Q: What does r2SCAN+rVV10 give for a top La atom (originally bonded to 9 F) carrying 2 NMe2 (the surface has 2 F fewer) on LaF3(0001) (1.33 nm² cell) (remark: a state may be metastable)?
A: The Bader net atomic charge (NAC) of La is 2.32 e, the sum of the Bader charges of the ligands is -1.31 e, the outward relaxation of the La atom is 0.17 angstrom, the bond length from the La atom to its nearest bonded surface atom is 2.45 angstrom and the number of bonds still linking the La atom to the surface is 8.